DFT results

Formula	Space group	Method	Energy of formation [eV per atom]	expt.
Li2ScZrPd2	P4mm	DFT (r2SCAN)	-0.46	-
Sr2HfTiO6	Pc	DFT (r2SCAN)	-3.54	-
Mg2Zr3N5	Cmmm	DFT (r2SCAN)	-1.69	-
Bi4Ti3Cs	R-3m, no. 166	r2SCAN+rVV10	-0.39	-
TcW8Si	P4/nmm, no. 129	DFT (r2SCAN)	-0.08	-
NiPb2F6	I4/mmm, no. 139	r2SCAN+U+rVV10	-2.49	-
Rb2AcF5	Cmcm	DFT (r2SCAN)	-3.65	-
cadmium thiogallate (CdGa2S4)	C2, no. 5	HSEsol	-0.80	-
Ag2SrGeS4	I-42m, no. 121	DFT (r2SCAN)	-0.88	-
AlAuY2	Fm-3m, no. 225	DFT (r2SCAN)	-0.63	-
HgBiO2I	P4mm, no. 99	r2SCAN+D4	-0.81	-
TiAl2La2BaO9	P3c1, no. 158	DFT (r2SCAN)	-3.51	-
Fe5Ga2Sb2	P42/m	DFT (r2SCAN)	0.16	-
silicon diselenide (SiSe2)	I-42d, no. 122	DFT (r2SCAN)	-0.50	SiSe2 (phase not stated): formation enthalpy = -177.6 kJ/mol, or -0.6136 eV/atom (single crystal, 298.15 K, fluorine combustion calorimetry)
Si9O17Te	P21, no. 4	DFT (r2SCAN)	-2.83	-
Cr3Al7Te14	P-3, no. 147	r2SCAN+rVV10	-0.46	-
CdI2-type germanium ditelluride	-	r2SCAN+rVV10	0.08	-
InCa2LiSi2	Pnma, no. 62	DFT (r2SCAN)	-0.53	-
PbAl7Ga7BeAs16	C2, no. 5	hybrid DFT (HSE06)	-0.46	-
Sn2Nb3B4	Immm, no. 71	DFT (r2SCAN)	-0.51	-
Mg23Tb6	Fm-3m, no. 225	BEEF-vdW	-0.05	-
Ba5SiB2N6	Imm2, no. 44	r2SCAN+rVV10	-1.12	-
SrRb4Cl6	R-3c, no. 167	r2SCAN+rVV10	-2.45	-
Sn8AuNi	C222, no. 21	DFT (r2SCAN)	0.01	-